{"formula": "NaNpCO5", "sg": "Pmn21", "case": "(100) surface, 4.9 Å film", "xc": "PBEsol", "mean distance to the nearest neighbour [Å]": 1.594, "distance between the film's outermost nuclei [Å]": 6.984, "shortest distance between two atoms [Å]": 1.244}
{"formula": "K2HgSnSe4 (potassium mercury tin selenide)", "sg": "I-42m, #121", "case": "gold-for-mercury substitution, 1 of 4 replaced", "xc": "r2SCAN", "computed widest gap near the Fermi level [eV]": 1.387, "computed gap between filled and empty levels [eV]": 0.000, "observed": "undoped K2HgSnSe4 (tetragonal): band gap 2.01 eV"}
{"formula": "intermetallic AgZn2Ga", "sg": "P4/mmm, #123", "case": "aluminum-for-zinc substitution, 1 of 16 replaced", "xc": "PBEsol", "substitution energy [eV]": 0.13}
{"formula": "calcium aluminum silicon nitride (CaAlSiN3)", "sg": "P21, #4", "xc": "r2SCAN", "mean electron mass [m_e]": 1.12}
{"formula": "rutile-type ruthenia", "case": "zirconium-for-ruthenium substitution, with 25% zirconium", "xc": "SCAN", "density of states within about 0.4 eV of the Fermi level [states/eV per atom]": 0.605}
{"formula": "Mg5Y6Bi", "sg": "Immm", "case": "neutral Mg vacancy (site 2 of 3), 24-atom cell, from the pure elements", "xc": "HSE06", "remark": "doubtful: it includes the strain energy of another functional's geometry", "defect formation energy [eV]": 1.96}
{"formula": "ordered RuCo4In2.5Ga0.5", "sg": "I4/mmm, #139", "xc": "PBEsol", "net moment [μB/atom]": 0.49}
{"formula": "Ac2ZnMnO6 (actinium zinc manganese oxide)", "sg": "C2/m, #12", "xc": "r2SCAN+rVV10", "computed widest gap near the Fermi level [eV]": 2.037, "computed gap between filled and empty levels [eV]": 2.037}
{"formula": "intermetallic SrMg6Sn2", "sg": "P4/mmm, #123", "case": "bismuth-for-tin substitution, 1 of 8 replaced", "xc": "HSE06", "substitution energy [eV]": -0.14}
{"formula": "TiIrO4 (titanium iridium oxide)", "sg": "Pmn21, #31", "xc": "PBEsol", "remark": "doubtful: the average over energy may be far from the value at the Fermi level itself, and can even change the other way", "density of states within about 0.4 eV of the Fermi level [states/eV per atom]": 0.318}
{"formula": "intermetallic MgAg2Cu", "sg": "Fm-3m, #225", "case": "(110)-oriented surface, 11.1 Å thick layer", "xc": "SOGGA", "work function [eV]": 4.27}
{"formula": "L12 Ni3Ge", "case": "antimony-for-nickel substitution, with 8.33% antimony", "xc": "PBEsol", "density of states within about 0.4 eV of the Fermi level [states/eV per atom]": 0.709}
{"formula": "Mn2Al", "sg": "I4/mmm", "case": "Mg substituting for Mn, 1 in 18", "xc": "PBEsol", "density of states within about 0.4 eV of the Fermi level [states/eV per atom]": 0.864}
{"formula": "intermetallic LaCr4Al8", "sg": "C2/m, #12", "case": "silicon-for-aluminum substitution (14-fold site), 1 of 16 replaced", "xc": "PBEsol", "substitution energy [eV]": -0.31}
{"formula": "intermetallic ScZr3Cu4", "sg": "P4/mmm, #123", "case": "(110)-oriented surface, 11.3 Å thick layer", "xc": "PBEsol", "density of states within about 0.2 eV of the Fermi level [states/eV per atom]": 1.193}
{"formula": "UCu2Ge2 (uranium copper germanide)", "sg": "I4/mmm, #139", "case": "(100)-oriented surface, 7.9 Å thick layer", "xc": "PBEsol", "work function [eV]": 4.09}
{"formula": "In5Ga3NAs7", "sg": "R3, #146", "xc": "PET-OMat-S (machine-learned potential)", "bulk modulus [GPa]": 51}
{"formula": "Mg8ScPt6", "sg": "R-3", "case": "(0001) surface, 10.8 Å film", "xc": "optB88-vdW", "density of states within about 0.2 eV of the Fermi level [states/eV per atom]": 0.455}
{"formula": "intermetallic NiPtBi2", "sg": "P-3m1, #164", "xc": "vdW-DF-C09", "computed band gap [eV]": 0.00}
{"formula": "Cs2LiAlCl6 (cesium lithium aluminum chloride)", "sg": "Fm-3m, #225", "case": "cadmium-for-aluminum substitution, 1 of 4 replaced", "xc": "mBEEF", "remark": "doubtful", "net spin moment of the cell [μB]": 0.981}
{"formula": "intermetallic CaMgY2", "sg": "P4mm, #99", "case": "zirconium-for-calcium substitution, 1 of 8 replaced", "xc": "r2SCAN", "density of states within about 0.4 eV of the Fermi level [states/eV per atom]": 1.259}
{"formula": "LaAu", "sg": "Pnma", "case": "(001) surface, 8.9 Å film", "xc": "HSE06", "computed band gap [eV]": 0.00}
{"formula": "La3Pd3Ge", "case": "(010) film, about 9 Å thick (on the ordered crystal's own axes), with Lu for the outermost La", "xc": "MS-B86bl", "computed band gap [eV]": 0.00}
{"formula": "ordered Zr0.5Ti0.5B2", "sg": "P6/mmm, #191", "case": "niobium-for-titanium substitution, with 11.1% niobium", "xc": "TASK", "density of states within about 0.4 eV of the Fermi level [states/eV per atom]": 0.134}
{"formula": "rubidium chloride (RbCl)", "sg": "R3m, #160", "case": "barium-for-rubidium substitution (site 1 of 2), 1 of 14 replaced", "xc": "r2SCAN", "remark": "doubtful: the moment doesn't fit the electron count, so bands are partly filled on this k-mesh", "computed widest gap near the Fermi level [eV]": 5.196, "computed gap between filled and empty levels [eV]": 0.000, "observed": "undoped RbCl (NaCl structure, Fm-3m): band gap 8.5 eV"}
{"formula": "BaSr2Fe3O9 (barium strontium iron oxide)", "sg": "P-3m1, #164", "xc": "r2SCAN+rVV10", "remark": "doubtful: it includes the strain energy of another functional's geometry", "energy of mixing from BaFeO3 and SrFeO3 in the Pm-3m structure [meV/atom]": 6.758}
{"formula": "intermetallic Ba3Al5", "sg": "P63/mmc, #194", "xc": "rVV10", "density of states within about 0.4 eV of the Fermi level [states/eV per atom]": 0.506}
{"formula": "La4GeSb", "sg": "P21/m, #11", "case": "(100)-oriented surface, 12.2 Å thick layer", "xc": "r2SCAN", "surface energy [J/m2]": 1.03}
{"formula": "intermetallic SrCa2Zn9", "sg": "R-3m, #166", "xc": "PBEsol", "energy of formation [eV/atom]": -0.25}
{"formula": "Hf2TaPt9", "sg": "P4/mmm", "case": "neutral Pt vacancy (site 2 of 4), 24-atom cell", "xc": "r2SCAN+SOC", "density of states within about 0.4 eV of the Fermi level [states/eV per atom]": 0.547}
{"formula": "Ga3Al3P2As4", "sg": "Pmm2, #25", "xc": "r2SCAN", "energy of formation [eV/atom]": -0.57}
{"formula": "Ti2CuH2 (titanium copper hydride)", "sg": "I4/mmm, #139", "case": "(100)-oriented surface, 6.2 Å thick layer", "xc": "PBEsol", "work function [eV]": 4.05}